First-principles data

crystal  space group  theory  m_e* [m₀]
ZnGa₂GeN₄  I4̄2m, #121  HSE06 with spin-orbit coupling where it matters, over all directions  0.21
vacancy-ordered double perovskite Cs₂TeCl₆  -  HSE06 with spin-orbit coupling where it matters  0.84
Al3BC  P63/mmc  HSE06 with spin-orbit coupling where it matters, over all directions  0.27
MnAlSi  P4/nmm, #129  HSE06 with spin-orbit coupling where it matters, over all directions  1.51